Simulation summary

RPBE on r²SCAN+rVV10 geometries run on short-circuited Al(111)/wurtzite Al0.67Sc0.33N(0001)/Al(111) capacitor, 8 cation planes thick, ordered alloy with zigzag chains of the rarer cation, fcc Al strained to fit the film, abrupt single-domain model, polarized from bottom to top, with one N vacancy in the outermost layer at the bottom interface, one per 55 Å², neutral cell (remark: not checked against measurements; an electrode reconstructed) finished: uncorrected vacancy formation energy referenced to N2 at 0 K = 2.62 eV
LDA on r²SCAN+rVV10 geometries run on short-circuited Ir/o-Hf0.5Zr0.5O2/Ir heterostructure (polar Pca2_1 phase, all layers (111)-oriented), 6 cation planes thick, ordered alloy, fcc Ir strained to fit the film, abrupt single-domain model, polarization counted from cubic fluorite, polarized from bottom to top, with one O vacancy just above cation plane 4 from the bottom (by its place in the cubic fluorite), on a site that is fourfold in the bulk, one per 45 Å², neutral cell (remark: not checked against measurements) finished: uncorrected vacancy formation energy referenced to O2 at 0 K = 6.35 eV